First-principles data

PbSnSSe (space group P4/mmm, no. 123), at the lattice parameters of PbZnSSe / PBEsol / mean NN distance: 2.793 angstrom / average of the 6 shortest interatomic distances from the Sn site: 2.820 angstrom
PdAuSn₈ (space group C222, no. 21), shear strain of +2.25% between the [001] and [100] directions / RPBE (remark: doubtful) / density of states N(E) averaged over approximately E_F ± 0.2 eV: 0.433 states/eV per atom
YLuSe₂F₂ (space group R3̄m, no. 166), (0001) in-plane biaxial strain of -0.8% / PBE / ε_zz (z normal to the (0001) plane): 0.371 %
ordered NbSe₁.₅Te₀.₅ (space group P3̄m1, no. 164), P3̄m1-type order, 5% pairs of dissimilar atoms / PBE+D3(BJ) / atomic volume: 22 Å³/atom